Ta_Ga-doped α-Ga2O3 (R-3c) at 3.12% Ga-site occupancy (1.3×10^21 cm^-3), periodic neutral dopants, r2SCAN lattice of the undoped material, dopant site symmetry 1, SOC not included | r2SCAN (remark: not checked against measurements; another form is close in energy, and other methods may prefer it) | mean energy of the second-lowest majority-spin Ta d level in the conduction band (above the valence band edge): 4.92 eV | bottom of the second-lowest majority-spin Ta d level in the conduction band (above the valence band edge): 4.91 eV | top of the second-lowest majority-spin Ta d level in the conduction band (above the valence band edge): 4.93 eV | filling of the second-lowest majority-spin Ta d level in the conduction band: 0.0 % | share on Ta of the second-lowest majority-spin Ta d level in the conduction band: 70 %